{"compound": "Mg-doped Σ3 (112)[1-10] symmetric tilt grain boundary of fcc Al", "system": "number of solute atoms per unit GB area = 1.28 nm⁻²", "method": "r²SCAN", "remark": "this method missed its lab check", "E_seg at the most stable site (reference: most stable site in bulk Al, negative = bound) [eV]": -0.23}
{"compound": "Σ31 (7-32)[11-2] symmetric tilt grain boundary in rock-salt TiN", "method": "PBEsol + Landauer transport", "remark": "the same calculation in r2SCAN missed its lab check on pure metals' clean boundaries", "RA [fΩ m²]": 1.63, "mean electron reflectance [%]": 66.9, "ballistic Landauer conductance per unit area [×10¹⁵ S/m²]": 0.4114}
{"compound": "wurtzite aluminum nitride", "space_group": "#186", "system": "Si_N center, charge 0, spin 1/2, about C1 symmetry, nucleus: Al with 3 N at 1.85 to 1.89 Å and 1 Si at 2.26 Å, 2.26 Å from the atom with the most spin", "method": "DD-PBE0 on HSE06 geometries", "remark": "the isotropic part lacks core polarization", "isotropic component of the aluminum-27 hyperfine interaction [MHz]": 91.8, "²⁷Al dipolar hyperfine coupling b (A∥ = a_iso + 2b) [MHz]": 16.5}
{"compound": "amorphous InGaZnO4 (cooled at 3 K/ps)", "system": "O atom (bonded to 2 In and 1 Ga at 1.85 to 2.19 Å), defect-free, quenched sample 1", "method": "r2SCAN with semicore states", "remark": "such values missed their lab check; a learned potential made the glass", "¹⁷O quadrupole coupling constant (C_Q) [MHz]": 3.74}
{"compound": "a-HfO2 with OH coverage of 6.7 nm⁻²", "system": "surface O atom (bonded to 2 H and Hf; donating an H bond to Cl, donating an H bond to O; 1.2 Å below the adsorbate-free surface's top heavy atom) beside intact adsorbed AlCl3, coverage 0.84 × 10¹⁴ cm⁻²", "method": "PBEsol ΔSCF on r2SCAN+rVV10 geometries", "remark": "its lab check passed, but had no case like this; one small patch, and a learned potential made the glass; a bond of the surface opens", "O 1s core-electron binding energy (CEBE) from the adsorbate-free substrate's vacuum level on a scale anchored to one measured line [eV]": 537.56, "O 1s binding energy shift relative to the substrate peak [eV]": 3.05}
{"compound": "gallium zinc oxide (amorphous, 1 Ga per 1 Zn)", "system": "Zn atom (bonded to 4 O; 3.96 Å from the defect) at an O vacancy holding one H (charge +1; as H on metal; the missing O was bonded to 1 Ga and 3 Zn; nearest metals Zn at 1.7 Å, Zn at 1.8 Å, Zn at 2.6 Å, Ga at 3.2 Å and Ga at 3.2 Å)", "method": "r²SCAN", "remark": "not checked against measurements; a learned potential made the glass; includes a lasting rearrangement of the glass; without the cell's charged background, about 0.2 eV higher per unit of positive charge; with the core hole its sign may differ", "initial-state chemical shift of the Zn 1s binding energy from its mean in the defect-free film [eV]": -0.25, "initial-state zinc 1s core-electron binding energy minus that of the same atom without the defect [eV]": -0.07}
{"compound": "reaction Cu(hfac)2* → Cu(CF3C(O)CC(CF3)O)(hfac)* + H* on Al-terminated θ-CuAl2(001) precovered with 21.9 Cu per nm²", "system": "1.83 nm² cell, hfac: hexafluoroacetylacetonate", "method": "harmonic transition-state theory on r2SCAN+rVV10//rev-vdW-DF2", "remark": "the same calculation in rev-vdW-DF2 missed its lab check on clean surfaces' barriers; the surface itself rearranges; the layer rearranges into a lower form than its reference; it may split as it lands; counts from the reactant's rearranged layer; the layer is metastable; may be too fast, as any rise to the separated fragments isn't counted", "log10 k_fwd (s⁻¹) at 200 °C": -2.9, "log10 k_fwd (s⁻¹) at 300 °C": -0.2, "log10 k_fwd (s⁻¹) at 400 °C": 1.6}
{"compound": "gas-phase dissociation GaMe2(dmae) → GaMe(dmae) + CH3", "system": "dmae: 2-dimethylaminoethoxo", "method": "PBE0-D3(BJ)//ωB97X-D3(BJ)", "remark": "not checked against measurements", "bond cleavage energy at 0 K [eV]": 3.19}
{"compound": "gaseous FeH2", "system": "name: iron dihydride", "method": "binary-encounter-Bethe (BEB) theory on Hartree-Fock orbitals with an ωB97M-V threshold", "remark": "not checked against measurements; Hartree-Fock's electronic state may differ from DFT's", "σ_ion (total, electron impact, 100 eV) [Å²]": 4.28, "σ_ion (total, electron impact, 200 eV) [Å²]": 3.49, "σ_ion (total, electron impact, 500 eV) [Å²]": 2.19, "σ_ion (total, electron impact, 1000 eV) [Å²]": 1.39}
{"compound": "amorphous mixed oxide of indium, gallium and zinc in the atomic proportions 1:2:1", "system": "O atom (neighbours Ga at 1.82 Å (which has 3 O), Zn at 1.88 Å (4 O), Zn at 2.06 Å (4 O); 3.15 Å from the defect) at an O vacancy (charge +1; the missing O was bonded to 1 In, 2 Ga and 1 Zn; nearest metals Ga at 1.9 Å, Zn at 2.0 Å, In at 2.3 Å, Ga at 2.5 Å and Ga at 3.1 Å)", "method": "LAK on r2SCAN geometries", "remark": "not checked against measurements; a learned potential made the glass; this form is never the stable one in HSE06", "Fermi contact coupling A_iso of ¹⁷O [MHz]": -29.4, "principal ¹⁷O HFCC (smallest in magnitude) [MHz]": -17.7, "principal ¹⁷O hyperfine coupling constant of intermediate magnitude [MHz]": -18.0, "largest-magnitude ¹⁷O A-tensor principal component [MHz]": -52.5}
{"compound": "the gas-phase dissociation SiEtF⁺ → SiF + C2H5⁺", "method": "ωB97M-V//ωB97X-D3(BJ)", "remark": "not checked against measurements", "reaction energy for dissociation at 0 K [eV]": 2.55}
{"compound": "vacancy-compensated Al-doped Pca2₁ HfO2 (Al on 6.25% of cation sites, vacancies on 1.56% of O sites) with the dopants filling adjacent cation planes normal to b in turn", "system": "Hf30Al2O63 cell at its equilibrium lattice parameters", "method": "GGA-PBEsol", "mean static dielectric constant at fixed strain": 23.0, "static dielectric tensor component ε11 at fixed strain, with 1 along the long axis a": 19.1, "static dielectric constant along b at fixed strain": 25.1, "static dielectric constant along the polar c axis at fixed strain": 24.9}
{"compound": "aqueous cleavage of the In-O bond of In(OH)2(H2O)-OSn(OH)3 (a cluster model of an oxide of In, Ga, Zn or Sn, such as IGZO or ITO) by HCl", "system": "3 extra explicit H2O, [preassociated etchant] = 1 M, via initial coordination of the entering group to the metal", "method": "LC-ωPBE-D3(BJ)/SMD//B3LYP-D4", "remark": "this method missed its lab check; the metal has fewer neighbors than in many solids, so may react far more easily than its film; the metal may hold too few waters; ωB97M-V's barriers on metals are below measured ones; forms with a further bridge, which can be much lower, were left out", "activation free energy at 25 °C (largest rise from the reactants or any earlier minimum) [kJ mol⁻¹]": 45.7, "common logarithm of the transition-state theory (TST) rate per bond per second with 1 molar pre-associated etchant at 25 °C": 4.8}
{"compound": "adsorbed Cl atom on the Si-terminated tetragonal MoSi2(112) surface precovered with 7.3 Si atoms/nm²", "system": "surface cell area 1.24 nm²", "method": "rev-vdW-DF2", "remark": "the surface itself rearranges; the layer rearranges into a lower form than its reference; the search may have missed a lower arrangement of the layer", "net atoms-in-molecules (AIM) charge of the adsorbate [e]": -0.74, "adsorption-induced work function change [eV]": 0.12, "highest harmonic vibrational frequency of the adsorbate [cm⁻¹]": 308}
{"compound": "NaBa2O", "space_group": "#67", "system": "relaxed using the r2SCAN functional, a the shortest axis and b the longest", "method": "r²SCAN", "remark": "without dispersion, so weakly bound layers or chains may lie too far apart", "specific Sharvin conductance, (111) plane [×10¹⁵ S/m²]": 0.189}
{"compound": "β-Si3N4", "space_group": "P63/m", "system": "Li on Si's site", "method": "DD-RSH-CAM", "E_ZPL (electron capture, initial charge -2) [eV]": 3.84, "relaxation energy for electron capture in charge state -2 [eV]": 1.01, "mean energy of the phonons coupled to electron capture by a center of charge -2 [meV]": 98, "lower bound on the Huang–Rhys factor S for electron capture in charge state -2": 10.3, "classical barrier for electron capture by multiphonon emission at a center of charge -2 [eV]": 1.99, "emission maximum assuming radiative electron capture by a center of charge -2 [eV]": 2.83}